Calculated properties

| formula | system | functional | remark | ρ_film (5 nm, 295 K) [μΩ-cm] | ρ_film (10 nm, 295 K) [μΩ-cm] | ρ_film (20 nm, 295 K) [μΩ-cm] | ρ_film (50 nm, 295 K) [μΩ-cm] |
|---|---|---|---|---|---|---|---|
| B2 ScAl | averaged over orientations, single crystal with fully diffuse surfaces | RPBE + a Boltzmann size-effect model | not checked against measurements; its bulk resistivity comes from a calculation that missed its lab check | 34.9 | 26.1 | 21.3 | 18.5 |